Simulation summary

## amorphous In-Ga mixed oxide with a molar In-to-Ga ratio of 2:1, Ga atom (bonded to 5 O at 1.90 to 2.10 Å), sample 5, generated by quenching, no defect introduced
r2SCAN meta-GGA results
remark: such values missed their lab check; a learned potential made the glass
quadrupole coupling C_Q of ⁷¹Ga: 10.7 MHz
field-gradient asymmetry η: 0.72

## amorphous mixed oxide of indium, gallium and zinc in the atomic proportions 2:3:1, Ga atom (bonded to 4 O; 3.71 Å from the defect) at an O vacancy (charge +2; the missing O was bonded to 1 In, 1 Ga and 1 Zn; nearest metals Zn at 2.3 Å, In at 2.4 Å, Ga at 2.6 Å, In at 3.0 Å and In at 3.2 Å)
LAK on r2SCAN geometries results
remark: such values missed their lab check; a learned potential made the glass; includes a lasting rearrangement of the glass
quadrupole coupling C_Q of ⁷¹Ga: -11.2 MHz

## amorphous mixed oxide of indium, gallium and zinc in the atomic proportions 1:4:1, Ga atom (bonded to 5 O; 3.19 Å from the defect) at an O vacancy holding one H (charge -1; as H on metal; the missing O was bonded to 1 In, 1 Ga and 1 Zn; nearest metals Zn at 2.2 Å, Ga at 2.2 Å, In at 2.5 Å, Ga at 2.8 Å and Zn at 3.1 Å)
r2SCAN meta-GGA results
remark: such values missed their lab check; a learned potential made the glass; it may ionize in a larger cell; metals trap two of the electrons, and in HSE06 such forms are almost never as stable as charge +1
quadrupole coupling C_Q of ⁷¹Ga: 23.3 MHz
field-gradient asymmetry η: 0.40

## amorphous Ga-Zn mixed oxide with a molar Ga-to-Zn ratio of 5:1, Ga atom (bonded to 4 O at 1.80 to 1.87 Å), sample 7, generated by quenching, no defect introduced
r2SCAN meta-GGA results
remark: such values missed their lab check; a learned potential made the glass
quadrupole coupling C_Q of ⁷¹Ga: -7.9 MHz
field-gradient asymmetry η: 0.51

## amorphous Ga-Zn mixed oxide with a molar Ga-to-Zn ratio of 2:1, Ga atom (bonded to 4 O; 3.79 Å from the defect) at an O vacancy holding one H (charge +1; as H on metal; the missing O was bonded to 3 Ga; nearest metals Ga at 1.6 Å, Ga at 2.7 Å, Ga at 3.2 Å, Ga at 3.4 Å and Zn at 3.4 Å)
HSE06 on r2SCAN geometries results
remark: such values missed their lab check; a learned potential made the glass; the sign means little, as η is near 1
quadrupole coupling C_Q of ⁷¹Ga: 13.4 MHz

## amorphous mixed oxide of indium, gallium and zinc in the atomic proportions 1:2:1, Ga atom (bonded to 4 O; 3.77 Å from the defect) at interstitial H (charge +1; as a hydroxyl; nearest metals In at 2.6 Å, Zn at 2.7 Å, In at 2.8 Å, Zn at 2.9 Å and In at 3.0 Å)
r2SCAN meta-GGA results
remark: such values missed their lab check; a learned potential made the glass
quadrupole coupling C_Q of ⁷¹Ga: 21.9 MHz
field-gradient asymmetry η: 0.85

## a-Ga2O3, Ga atom (neighbours O at 1.83, 1.83 and 1.94 Å; H at 1.58 Å; nearest metal Ga at 3.05 Å; 1.58 Å from the defect) at an O vacancy holding one H (charge +1; as H on metal; the missing O was bonded to 3 Ga; nearest metals Ga at 1.9 Å, Ga at 2.2 Å, Ga at 2.6 Å, Ga at 2.7 Å and Ga at 2.9 Å)
HSE06 on r2SCAN geometries results
remark: such values missed their lab check; a learned potential made the glass; the sign means little, as η is near 1
quadrupole coupling C_Q of ⁷¹Ga: -27.2 MHz
field-gradient asymmetry η: 0.91

## amorphous In-Ga-Zn oxide (In:Ga:Zn = 1:1:2), Ga atom (bonded to 4 O; 3.24 Å from the defect) at an O vacancy holding one H (charge +1; as H on metal; the missing O was bonded to 1 Ga and 2 Zn; nearest metals Ga at 1.9 Å, Zn at 1.9 Å, Zn at 2.5 Å, Ga at 3.3 Å and Zn at 3.4 Å)
r2SCAN meta-GGA results
remark: such values missed their lab check; a learned potential made the glass
quadrupole coupling C_Q of ⁷¹Ga: -4.8 MHz
field-gradient asymmetry η: 0.69

## amorphous mixed oxide of indium, gallium and zinc in the atomic proportions 1:3:2, Ga atom (bonded to 4 O; 3.20 Å from the defect) at an O vacancy with one H 3.9 Å away (charge -1; as H on metal; the missing O was bonded to 1 Ga and 3 Zn; the metals nearest to the vacant site are Ga at 1.6 Å, Zn at 1.6 Å, Ga at 2.0 Å, Ga at 3.2 Å and Ga at 3.3 Å)
r2SCAN meta-GGA results
remark: such values missed their lab check; a learned potential made the glass; it may ionize in a larger cell; metals trap two of the electrons, and in HSE06 such forms are almost never as stable as charge +1
quadrupole coupling C_Q of ⁷¹Ga: 13.0 MHz
field-gradient asymmetry η: 0.30

## amorphous In-Ga mixed oxide with a molar In-to-Ga ratio of 1:2, Ga atom (bonded to 4 O; 3.84 Å from the defect) at an O vacancy with one H 3.4 Å away (charge +1; as H on metal; the missing O was bonded to 1 In and 3 Ga; the metals nearest to the vacant site are Ga at 1.8 Å, Ga at 2.0 Å, Ga at 2.2 Å, In at 2.7 Å and Ga at 3.3 Å)
HSE06 on r2SCAN geometries results
remark: such values missed their lab check; a learned potential made the glass
quadrupole coupling C_Q of ⁷¹Ga: 21.0 MHz

## amorphous mixed oxide of indium, gallium and zinc in the atomic proportions 2:1:1, Ga atom (bonded to 5 O; 3.56 Å from the defect) at an O vacancy holding one H (charge -1; as H on metal; the missing O was bonded to 1 Ga and 2 Zn; nearest metals Zn at 1.6 Å, Ga at 1.6 Å, Zn at 2.6 Å, Zn at 2.7 Å and Zn at 3.4 Å)
LAK on r2SCAN geometries results
remark: such values missed their lab check; a learned potential made the glass; it may ionize in a larger cell; metals trap two of the electrons, and in HSE06 such forms are almost never as stable as charge +1
quadrupole coupling C_Q of ⁷¹Ga: 15.6 MHz

## amorphous mixed oxide of indium, gallium and zinc in the atomic proportions 1:3:6, Ga atom (bonded to 4 O; 2.52 Å from the defect) at an O vacancy holding one H (charge -1; as H on metal; the missing O was bonded to 4 Zn; nearest metals Zn at 1.6 Å, Zn at 1.8 Å, Zn at 1.8 Å, Zn at 2.3 Å and Zn at 3.1 Å)
LAK on r2SCAN geometries results
remark: such values missed their lab check; a learned potential made the glass; metals trap two of the electrons, and in HSE06 such forms are almost never as stable as charge +1
quadrupole coupling C_Q of ⁷¹Ga: -10.9 MHz